Calculated properties

| crystal | system | theory | remark | result |
|---|---|---|---|---|
| zinc blende gallium monoarsenide | (S$_\text{As}$–H$_\text{i}$) defect complex, ground-state structure at each charge state q | r2SCAN | - | lowest principal elastic dipole moment at charge 0 (positive sign: defect expands the lattice) 0.4 eV; intermediate eigenvalue of the elastic dipole tensor in charge state 0 (positive for lattice expansion) 0.4 eV; P$_1$ in the 0 charge state (elastic dipole principal values ordered P$_1$ ≥ P$_2$ ≥ P$_3$, positive for dilatation of the crystal) 3.7 eV |
| the reaction Ir(hfac)(CO)2* → Ir(CF3C(O)CC(CF3)O)(CO)2* + H* on Ir(111) precovered with 11.2 Al per nm² | 1.61 nm² cell, hfac: hexafluoroacetylacetonate | rev-vdW-DF2 | this method missed its lab check on clean surfaces' barriers; the surface itself rearranges; it may split as it lands; the layer rearranges into a higher form than its reference, and a lower one may exist; the search may have missed a lower arrangement of the layer; only an estimate, as no saddle converged; further bonds break past the saddle | E$_{TS}$ − E$_{IS}$, with the adsorbed reactant as initial state 2.37 eV |